Calculated properties

Compound & Symmetry & System & Method & Remark & Result \\
\hline
hydroxylated monoclinic HfO2 (-111) facet with 2.3 terminal OH and 2.3 μ-OH groups per nm² & - & surface Hf atom (bonded to 6 O, and to O of the adsorbate; 1.9 Å below the adsorbate-free surface's top heavy atom) beside intact adsorbed N2O, coverage 0.76 per nm² & HSE06 ΔSCF on r2SCAN+rVV10 geometries & its lab check passed, but had no case like this; less sure for a transition metal in a compound & Hf 4f7/2 chemical shift referenced to the substrate's own Hf 4f7/2 line 0.23 eV \\
BCl3 adsorbate on a dried a-SiO2 slab with strained, exposed Si and 1.4 free OH groups/nm² & - & coverage 0.69 per nm², intact & r2SCAN+rVV10 & one small patch, and a learned potential made the glass; the surface is metastable, as it has a lower form; at best metastable, as a reacted form is lower in r2SCAN+rVV10 & surface deformation energy 0.24 eV; deformation energy of the adsorbate 0.92 eV; interaction energy of the deformed adsorbate and surface -1.71 eV; Ec^nl contribution to E_ads -0.32 eV; adsorption ΔZPE 0.02 eV; highest harmonic wavenumber of the adsorbate 800 1/cm \\
InP (indium(III) phosphide) & - & H interstitial, charge +1, C3v symmetry, local vibrational mode: the 2nd highest of 4 found about its light atoms, a bend or wag of H across its bond to P, 2-fold degenerate & PBEsol at r2SCAN's lattice & further local modes may be missing & harmonic wavenumber for a supercell of 64 lattice sites with single-k-point sampling 415 1/cm \\
glassy Si4O5N2 & - & one Ar atom, at one cell's lowest site, centred 3.21 Å from the nearest atom of the undisturbed glass, closest contact Ar to O 3.22 Å & r2SCAN+rVV10 & not checked against measurements; a learned potential made the glass & dissolution energy (referenced to the free gas, negative if favorable) -0.28 eV; ΔZPE of dissolution 0.01 eV \\
gas-phase reaction [ZnH(NEtMe)]2 → 2 ZnH(NEtMe) & - & - & a collision-limit estimate on CCSD(T)//PBE0-D3(BJ) & not checked against measurements & log10 of the upper limit to the high-pressure-limit rate constant (s⁻¹) at 200 °C 1.7; log10 of the upper limit to the high-pressure-limit rate constant (s⁻¹) at 300 °C 4.9; log10 of the upper limit to the high-pressure-limit rate constant (s⁻¹) at 400 °C 7.1 \\
the reaction AlF* + H* → Al* + HF* on Al-terminated RuAl(100) & - & - & rev-vdW-DF2 & a lower path, on which other bonds change too, may exist & Al-F bond length in the transition state (breaking bond) 2.08 Å; F···H distance in the TS geometry (bond making) 1.10 Å; magnitude of the TS imaginary frequency with the slab atoms held fixed 638 1/cm; q_ads(TS), net Bader charge -0.35 e; ZPE difference between transition state and initial state -0.05 eV \\
a-Al2O3 with an OH site density of 7.2 sites/nm² & - & acetone adsorbed, 1.11 nm² cell & transition-state theory on r2SCAN+rVV10 & not checked against measurements; includes a surface proton's move; one patch of a glass that a learned potential made; the slab has a lower form & activation energy for molecular desorption from the Arrhenius equation at 250 °C 1.06 eV; log10 of the prefactor of molecular desorption in s⁻¹ at 250 °C 18.0; lg(k_des/s⁻¹), molecular desorption, T = 150 °C 5.4; lg(k_des/s⁻¹), molecular desorption, T = 250 °C 7.8; lg(k_des/s⁻¹), molecular desorption, T = 350 °C 9.4; lg(k_des/s⁻¹), molecular desorption, T = 450 °C 10.6 \\
pristine Ru(0001) & - & Ge atom (in ClGe; bonded to Cl, and to 3 Ru of the surface) of reacted GeCl4 (split into ClGe (on Ru) and 3 × Cl (on Ru)), coverage 0.99 per nm² & r2SCAN+rVV10 & other products may be lower & r(Ge-Cl) 2.15 Å; minimum Ge–Ru bond distance to the substrate 2.43 Å; largest Ge(adsorbate)–Ru(surface) bond distance 2.46 Å; Δz above the uppermost heavy atom of the adsorbate-free surface 1.9 Å \\
Si (silicon) & Fd-3m & Te substituting for Si at the 90° Shockley partial, Burgers vector 1/6⟨112⟩, line along ⟨110⟩, glide plane (111), core structure: glide set, with the double-period reconstruction, one defect per 15.4 Å of line & dielectric-dependent r2SCAN hybrid on r2SCAN geometries & the same calculation in r2SCAN missed its lab check & defect–dislocation binding energy at midgap EF, q = +1 at the core and q = +2 in the bulk, positive for attraction 0.71 eV \\
HfZrO4 & Pc & Ti on Hf's site, polar orthorhombic phase, Hf and Zr in alternate (001) planes, charge +1, spin 1/2, about C1 symmetry, nucleus: O with 2 Hf at 2.06 to 2.12 Å and 1 Zr at 2.18 Å, 2.72 Å from the atom with the most spin & r2SCAN on HSE06 geometries & a lower, rearranged state exists; in a test radical the isotropic part was over 25% off the all-electron value & ¹⁷O hyperfine coupling (Axx + Ayy + Azz)/3 -8.86 MHz; oxygen-17 anisotropic hyperfine constant b, defined by A∥ = a + 2b -8.63 MHz \\
β-Si3N4(0001) with a mixed termination of Si-H at 6.0 nm⁻² and NH at 6.0 nm⁻² & - & reaction N-H* + HfCl4 → N-HfCl3* + HCl, 1.50 nm² cell, gas at 10 Pa & transition-state theory on rev-vdW-DF2//r2SCAN+rVV10 & this method missed its lab check on sticking probabilities; a lower path may exist; with estimated vibrations & log10 of the forward rate constant from the adsorbed state (s⁻¹) at 250 °C -9.2 \\
gaseous Mo(CH2CHCHCH2)3 & - & - & PBE0-D3(BJ) & - & permanent dipole moment 0.48 D; HOMO energy -5.43 eV; theoretical HOMO–LUMO separation 4.52 eV; zero-point energy 697.9 kJ mol⁻¹; S⦵ at 298 K 454 J/(mol K) \\
non-crystalline InGaZnO4 & - & Ga atom (bonded to 4 O; 3.69 Å from the defect) at an O vacancy (charge 0; the missing O was bonded to 1 In and 3 Zn; nearest metals Zn at 1.7 Å, Zn at 1.9 Å, In at 2.0 Å, Zn at 2.5 Å and Ga at 3.5 Å) & HSE06 on r2SCAN geometries & such values missed their lab check; a learned potential made the glass; it may ionize in a larger cell & nuclear quadrupole coupling constant C_Q of ⁷¹Ga 18.6 MHz \\
gas-phase reaction GaMe2Cl + H2O → GaMeCl(OH) + CH4 & - & - & r2SCAN-D4//PBE0-D3(BJ) & not checked against measurements; the barrier from the reactants' complex may be much higher & HTS − ΣH(separated reactants) at 298 K, one step 39.7 kJ mol⁻¹ \\
Mo (molybdenum) & Im-3m & Ag replacing Mo at the peak of the γ-surface path for a 1/2[1-11] displacement on (110) & DFT-r2SCAN & - & Bader charge of Ag at the site nearest the fault plane -0.62 e; distance between silver and its closest atom, for Ag on the site nearest the fault plane 2.774 Å; Bader charge of Ag far from the fault -0.61 e; dNN(Ag) far from the fault 2.791 Å; V_rel (far from the fault) 1.2 Å^3 \\
Zr–N bond cleavage in Zr(OH)3-NHZr(OH)3 (a cluster model of an oxidized zirconium nitride surface) by OH⁻ in aqueous solution & - & 3 further explicit waters, etchant at 1 mol/L, hydrolysis & ωB97M-V/C-PCM//B3LYP-D4 & this method missed its lab check; rough, as its top isn't a saddle; the metal has fewer neighbors than in many solids, so may react far more easily than its film; the metal may hold too few waters; ωB97M-V's barriers on metals are below measured ones; forms with a further bridge, which can be much lower, were left out & effective activation Gibbs energy at 25 °C (maximum rise above the lowest preceding minimum, reactants included) 45.8 kJ mol⁻¹; common logarithm of the transition-state theory (TST) rate per bond per second in 1 molar etchant at 25 °C 4.8 \\
sublimation 1/3 In3(C2H6Sb)3(Me)6(s) → InC4H12Sb(g) (C2H6Sb has SMILES [CH3][Sb-][CH3]) & - & molecular crystal, space group P21/c, 4 formula units per primitive cell & rev-vdW-DF2 & this method missed its lab check on differences between like compounds & ΔZPE of sublimation -5.9 kJ mol⁻¹ \\
CCHCHCHC on Al/Ni-terminated NiAl(110) & - & - & rev-vdW-DF2 & this method missed its lab check & formation energy w.r.t. CH4(g) + H2(g) 6.35 eV \\
gaseous Ga(OMe)2 & - & name: dimethoxogallium & ωB97M-V//ωB97X-D3(BJ) & not checked against measurements & IE_v 8.39 eV; AIE 7.40 eV; VEA 1.63 eV; EA_ad 2.26 eV; vertical photodetachment energy of the anion 2.71 eV \\
bond scission in MoO2(HCl)(NH)Cl* to give MoO2(NH)Cl* and HCl* on a β-Mo2N(001) slab terminated by Mo and N atoms & - & - & optB88-vdW//rev-vdW-DF2 & this method puts whole depositions too far uphill; the program warned about an electronic state & reaction energy with each species adsorbed separately -0.07 eV \\
amorphous WO3 with 4.1 OH per nm² (a model of tungsten's native oxide) & - & reaction Ru(tmm)(CO)3 → Ru(tmm)(CO)2* + CO (Ru(tmm)(CO)3 = tricarbonyl(trimethylenemethane)ruthenium) at a full inhibitor layer of acetic acid (bound by AcOH + OH* → C2H3O2* + H2O; 3.4 per nm²), less one molecule per cell,, 1.46 nm² cell, gas at 10 Pa & transition-state theory on HSE06-D3(BJ)//r2SCAN+rVV10 & not checked against measurements; from a constrained structure, not a true saddle; one patch of a glass that a learned potential made; the separated products may be too high; with estimated vibrations & log10 of the net turnover frequency in s⁻¹ at 150 °C, neglecting competing reactions -15.5; log10 of the net turnover frequency in s⁻¹ at 250 °C, neglecting competing reactions -12.7; log10 of the net turnover frequency in s⁻¹ at 350 °C, neglecting competing reactions -10.7 \\
cation-deficient wurtzite GaN with 4.17% of cation sites vacant to compensate Ti on 12.5% of cation sites & - & stress-free, one quasi-random Ga40Ti6N48 cell & DFT (LDA) & not checked against measurements & thickness-mode electromechanical coupling coefficient kt² 3.0 % \\
oxygen interstitial (O_i) in amorphous Ga-Zn oxide with Ga:Zn = 2:1 & - & at a site where it rests at charge 0 as a peroxide ion, with O bonded to Ga at 1.86 Å, Ga at 1.92 Å, and O bonded to Ga at 2.04 Å, Zn at 2.11 Å & HISS & a learned potential made the glass; not checked against measurements, and a related check on crystals missed; a single hole may be bound too weakly; one site in one model; a lower form of another sort isn't counted & defect correlation energy U_eff -0.94 eV \\
gas-phase reaction Zr(NMe2)2(OH)2 → Zr(NMe2)(OH)2 + NMe2 & - & - & PBE0-D3(BJ) & - & R(Zr-N_LG) in the reactant, LG = leaving group 2.044 Å; total Wiberg-Mayer bond order to the dissociating ligand 0.93; k_rel (relaxed force constant) of the bond undergoing dissociation 286 N/m; q_Bader(LG), reactant (LG = leaving group) -0.59 e; unrelaxed electronic dissociation energy 380 kJ mol⁻¹ \\